Computed values

HISS gives tetragonal C2 Si1 Ta2 V1 [I4mm] an average DOS within approximately ±0.2 eV of the Fermi level of 0.181 states/eV per atom.
PET-OMAD-S+D3(BJ) (machine-learned potential) gives Mg2TeSe [P4/nmm] (2 + 2 superlattice) a bulk modulus of 58 GPa.
PBEsol+DMFT gives tetragonal Mo2 V3 [I4/mmm] a largest persistent d-electron local moment in the paramagnet of 0.173 μB, a largest unscreened (instantaneous) d-shell local moment of 1.859 μB and an effective mass enhancement of 1.206.
TPSS predicts that tetragonal Hf4 In1 Rh1 [P4/mmm] has a formation energy from the elements of -0.40 eV/atom.